Calculated properties

crystal; space group; system; method; result
MnAsSe4; -; neutral Se_As in a sheet, supercell of 36 atoms; r²SCAN+rVV10; "D(E) averaged from about 0.4 eV below to about 0.4 eV above E_F 0.261 states/eV per atom; spin polarisation near the Fermi level 13.14 %; M_tot per cell 15.02 μB; largest local magnetic moment (spin contribution) 3.144 μB"
InPt5; C2/m; (100) surface plane, 9.2 Å slab; PET-MAD-S 1.6 (machine-learned potential); surface energy 1.44 J/m^2
Po2Bi2S; R-3m; 2D sheet, 1-layer; HSE06+D3; energy of cleavage 0.29 J/m^2
CoFe7; I4/mmm; (100) surface plane, 5.9 Å slab; MACE-MPA-0 (machine-learned potential); surface energy 2.46 J/m^2